{"compound": "hydroxylated monoclinic HfO₂(-111) surface (2.3 terminal OH/nm², 2.3 bridging OH/nm²)", "system": "surface Hf atom (bonded to 6 O, and to P of the adsorbate; 1.8 Å below the adsorbate-free surface's top heavy atom) beside intact adsorbed PH3, surface coverage 0.76 nm⁻²", "method": "HSE06 ΔSCF on r2SCAN+rVV10 geometries", "remark": "its lab check passed, but had no case like this; less sure for a transition metal in a compound", "Hf 4f7/2 binding energy shift relative to the substrate peak [eV]": 0.09}